| formula | space group | functional | result | expt. |
|---|---|---|---|---|
| ordered Hf₀.₅Zr₀.₅CoSb | P4̄m2, no. 115 | r2SCAN | crystal density 9.48 g/cc; formation energy with respect to competing phases 0 meV per atom; cohesive energy of the solid 5.16 eV per atom | - |
| Ag₃O | P3̄1m, no. 162 | r2SCAN+rVV10 | crystal density 9.42 g/cc; formation energy with respect to competing phases -44 meV per atom; cohesive energy of the solid 3.23 eV per atom; total density of states (TDOS) at EF 0.14 per eV per atom | - |
| Zn₂MgO₃ | P3m1, no. 156 | r2SCAN | crystal density 4.76 g/cc; formation energy with respect to competing phases 50 meV per atom; cohesive energy of the solid 4.23 eV per atom | - |
| Te₅S | C2, no. 5 | r2SCAN+rVV10 | crystal density 5.75 g/cc; formation energy with respect to competing phases 14 meV per atom; cohesive energy of the solid 2.59 eV per atom | - |
| InAgSr₂P₂H₂ | P2₁/m, no. 11 | r2SCAN | crystal density 4.84 g/cc; cohesive energy of the solid 3.18 eV per atom | - |
| HfScC₂ | R3̄m, no. 166 | PBEsol | crystal density 8.35 g/cc; formation energy with respect to competing phases 129 meV per atom; total density of states (TDOS) at EF 0.45 per eV per atom | - |
| Cu₈Pb₃SrO₈ | P1̄, no. 2 | r2SCAN+U | crystal density 7.35 g/cc; formation energy with respect to competing phases 12 meV per atom | - |
| ordered HgAs₀.₇₅P₁.₂₅ | P1, no. 1 | r2SCAN+rVV10 | crystal density 6.77 g/cc; formation energy with respect to competing phases 35 meV per atom; cohesive energy of the solid 2.46 eV per atom | - |
| InSi₂P | Pmn2₁, no. 31 | r2SCAN+rVV10 | crystal density 3.73 g/cc; formation energy with respect to competing phases 42 meV per atom; cohesive energy of the solid 4.09 eV per atom | - |
| Sb₄B₃N₃Te₃ | P3, no. 143 | rev-vdW-DF2 | crystal density 5.22 g/cc; formation energy with respect to competing phases 28 meV per atom | - |
| In₄BaTe₇ | Pmn2₁, no. 31 | r2SCAN+rVV10 | crystal density 5.55 g/cc; formation energy with respect to competing phases 45 meV per atom; cohesive energy of the solid 3.22 eV per atom | - |
| pseudobrookite magnesium dititanate | - | r2SCAN+rVV10 | crystal density 3.68 g/cc; formation energy with respect to competing phases 8 meV per atom; cohesive energy of the solid 6.55 eV per atom | density 3.58 g/cm³ |
| LaLi₃F₆ | P2₁/m, no. 11 | r2SCAN+U | crystal density 4.13 g/cc | - |
| Tl3FeS4 | C2 | r2SCAN | crystal density 6.52 g/cc; formation energy with respect to competing phases 67 meV per atom; cohesive energy of the solid 3.22 eV per atom | - |
| HfSnO4 | Pmn21 | r2SCAN | crystal density 8.10 g/cc; formation energy with respect to competing phases 22 meV per atom; cohesive energy of the solid 6.31 eV per atom | - |
| ScSbSe₃ | I4/m, no. 87 | r2SCAN+rVV10 | crystal density 4.35 g/cc; formation energy with respect to competing phases 56 meV per atom; cohesive energy of the solid 4.08 eV per atom | - |
| Cr₃Te₅ | Pm3̄m, no. 221 | SCAN | crystal density 6.43 g/cc; total density of states (TDOS) at EF 0.45 per eV per atom | - |
| scandium sesquitelluride | C2/m, no. 12 | optB86b-vdW | crystal density 5.33 g/cc; formation energy with respect to competing phases 31 meV per atom; total density of states (TDOS) at EF 0.04 per eV per atom | Sc2Te3 (phase not stated): density 5.29 g/cm³ |
| Mo₃Mg₂O₈ | R3m, no. 160 | r2SCAN | crystal density 5.23 g/cc; formation energy with respect to competing phases 94 meV per atom; cohesive energy of the solid 5.65 eV per atom | - |
| La2Co2Al | C2/c | r2SCAN | crystal density 6.73 g/cc; cohesive energy of the solid 4.31 eV per atom; total density of states (TDOS) at EF 0.69 per eV per atom | - |
| NbZr₆S₈ | Fm3̄m, no. 225 | r2SCAN | crystal density 5.37 g/cc; formation energy with respect to competing phases 182 meV per atom; cohesive energy of the solid 5.86 eV per atom; total density of states (TDOS) at EF 0.54 per eV per atom | - |
| gallium monosulfide | Pnnm, no. 58 | r2SCAN | crystal density 3.71 g/cc; formation energy with respect to competing phases 66 meV per atom; cohesive energy of the solid 3.59 eV per atom | GaS (P63/mmc): density 3910 kg/m³ |
| Sc₃B₄O | P6₃/mmc, no. 194 | r2SCAN | crystal density 3.93 g/cc; formation energy with respect to competing phases 1 meV per atom; cohesive energy of the solid 6.47 eV per atom; total density of states (TDOS) at EF 0.25 per eV per atom | - |
| Ba4Pb3Ti4Nb4O24 | P-42m | r2SCAN | crystal density 6.85 g/cc; formation energy with respect to competing phases 53 meV per atom; cohesive energy of the solid 6.21 eV per atom; total density of states (TDOS) at EF 0.21 per eV per atom | - |